Simulation summary

crystal	case	method	remark	shortest N-Al distance from the solute [Å]	shortest N-Ni distance from the solute [Å]	Bader charge of the N solute [e]	Voronoi volume of the N solute [Å³]
interstitial N at the coincidence interface of NiAl(110) with N-terminated wurtzite AlN(000-1)	optimal segregation site, A = 0.93 nm² per solute, coincidence lattice of 8:11 surface meshes, azimuthal rotation 12.4°, AlN strained by 3.7% and -2.7%	r2SCAN	an idealized interface, with no sites tried inside the AlN	1.91	2.26	-2.50	9.3